First-principles data

1. amorphous SiO2, one CO molecule, at one cell's lowest site, centred 3.34 Å from the nearest atom of the undisturbed glass, closest contact C to O 3.23 Å: r2SCAN+rVV10 (remark: not checked against measurements; a learned potential made the glass) gas insertion energy E$_{ins}$ (w.r.t. the free gas, negative for binding) -0.34 eV, zero-point energy correction to the solution energy 0.02 eV